[r²SCAN+rVV10 with HSE06 band edges] cubic trivanadium silicide (100)/cubic calcium oxide (100) interface (remark: this method failed a lab check: a barrier's change between two metals on one substrate): Schottky barrier to the conduction band = 1.60 eV, Schottky barrier to the valence band = 3.71 eV